{"compound": "aqueous conversion of [WO2(C3H2O4)2]²⁻ (distorted octahedral, singlet, ligand bound by 4 carboxyl O) to [WO2(C3H2O4)(C3H3O4)(OH)]²⁻ (octahedral, singlet, ligand bound by 3 carboxyl O, protonated at carboxyl O)", "system": "balanced by liquid water; ligand, in any protonation state: malonate", "method": "ωB97M-V/SMD//B3LYP-D4 with no outer waters", "remark": "not checked against measurements", "ΔG°(25 °C) [kJ/mol]": 18.4}
{"compound": "aqueous conversion of [Ge(C2H5NO2)(OH)(H2O)]⁺ (trigonal pyramidal, singlet, ligand bound by 1 carboxyl O, protonated at amine N) to [Ge(C2H4NO2)(H2O)]⁺ (trigonal pyramidal, singlet, ligand bound by 1 amine N and 1 carboxyl O)", "system": "balanced by liquid water; ligand, in any protonation state: glycinate", "method": "PBE0-D3(BJ)/SMD//B3LYP-D4 with no outer waters", "remark": "not checked against measurements", "ΔG°(25 °C) [kJ/mol]": 4.6}
{"compound": "aqueous conversion of [Sb(C10H13N2O8)] (roughly square pyramidal, singlet, ligand bound by 2 amine N and 3 carboxyl O, protonated at carboxyl O) to [Sb(C10H13N2O8)(H2O)] (pentagonal pyramidal, singlet, ligand bound by 2 amine N and 3 carboxyl O, protonated at carboxyl O)", "system": "balanced by liquid water; ligand, in any protonation state: ethylenediaminetetraacetate", "method": "LC-ωPBE-D3(BJ)/SMD//B3LYP-D4 with no outer waters", "remark": "not checked against measurements", "ΔG°(25 °C) [kJ/mol]": 30.9}
{"compound": "the aqueous conversion of [Ba(C6H4O2)(H2O)6] (distorted dodecahedral, singlet, ligand bound by 2 phenolic O) to [Ba(C6H4O2)(H2O)5] (capped trigonal prismatic, singlet, ligand bound by 2 phenolic O)", "system": "balanced by liquid water; ligand, in any protonation state: catecholate", "method": "ωB97M-V/SMD//B3LYP-D4 with no outer waters", "remark": "not checked against measurements", "ΔG°(25 °C) [kJ/mol]": -4.3}
{"compound": "aqueous conversion of [GeF(OH)(H2O)2] (seesaw, singlet) to [GeF(OH)(H2O)] (trigonal pyramidal, singlet)", "system": "any H2O consumed or released counted as liquid water", "method": "ωB97M-V/SMD//B3LYP-D4 with no outer waters", "remark": "not checked against measurements", "ΔG°(25 °C) [kJ/mol]": -15.5}
{"compound": "aqueous conversion of [TaO(C2H4NO2)2(OH)2]⁻ (pentagonal bipyramidal, singlet, ligand bound by 2 amine N and 2 carboxyl O) to [TaO(C2H4NO2)(C2H5NO2)(OH)3]⁻ (octahedral, singlet, ligand bound by 2 carboxyl O, protonated at amine N)", "system": "balanced by liquid water; ligand, in any protonation state: glycinate", "method": "ωB97M-V/SMD//B3LYP-D4 with no outer waters", "remark": "not checked against measurements", "ΔG°(25 °C) [kJ/mol]": 24.9}
{"compound": "aqueous conversion of [Ca(C5H7O2)(OH)(H2O)3] (distorted octahedral, singlet, ligand bound by 2 carbonyl O) to [Ca(C5H7O2)(OH)(H2O)2] (trigonal bipyramidal, singlet, ligand bound by 2 carbonyl O)", "system": "balanced by liquid water; ligand, in any protonation state: acetylacetonate", "method": "PBE0-D3(BJ)/SMD//B3LYP-D4 with no outer waters", "remark": "not checked against measurements", "ΔG°(25 °C) [kJ/mol]": 15.7}
{"compound": "aqueous conversion of [Bi(NH2OH)(OH)(H2O)5]²⁺ (capped octahedral, singlet, ligand bound by 1 amine N, protonated at O on N) to [Bi(NH2OH)(OH)(H2O)4]²⁺ (octahedral, singlet, ligand bound by 1 O on N, protonated at amine N)", "system": "balanced by liquid water; ligand, in any protonation state: hydroxylamine", "method": "ωB97M-V/SMD//B3LYP-D4 with 12 explicit outer waters and a learned potential's vibrations", "remark": "not checked against measurements; unsure by about 10 kJ/mol", "ΔG°(25 °C) [kJ/mol]": 2.0}